Computed values

* 4H-silicon carbide, interstitial H atom paired with O replacing C, 4H polytype, charge -1, on the C site with 4 Si at 1.89 Å, atom: Si with 1 H at 1.63 Å, 1 O at 1.70 Å and 3 C at 1.86 to 1.94 Å, 1.6 Å from the defect: r²SCAN ΔSCF (remark: such values missed their lab check; the frozen core may make Si's shifts 10 to 20% too large) Si 2p core-level shift relative to the same site in the perfect crystal 0.03 eV, Si 2p BE shift referenced to the mean over Si sites in the pristine host 0.05 eV, initial-state component of the silicon 2p XPS chemical shift, referenced to the same crystallographic site in the defect-free host -0.01 eV, final-state contribution to the Si 2p core-level shift relative to the same site in the perfect crystal 0.04 eV
* HfO2/SiO2 bilayer on (001)-oriented Si0.75Ge0.25 epitaxially strained to the Si lattice, Si atom (bonded to 1 F at 1.63 Å, 1 O at 1.65 Å, 1 Si at 2.35 Å and 1 Ge at 2.43 Å; bonded to the added F; 0.3 Å into the Si0.75Ge0.25 from the Si0.75Ge0.25/SiO2 interface at the channel's upper face) at an O vacancy with added 2 F (charge 0; 0.2 Å into the Si0.75Ge0.25 from the Si0.75Ge0.25/SiO2 interface at the channel's upper face) in a stack: HSE06 ΔSCF (remark: atoms' shifts narrowly missed their lab check; one small model of the interface; the alloy is an ordered stand-in; the frozen core made Si's shifts 12% too large in test molecules) Si 2p XPS chemical shift relative to the average binding energy inside defect-free Si0.75Ge0.25 2.23 eV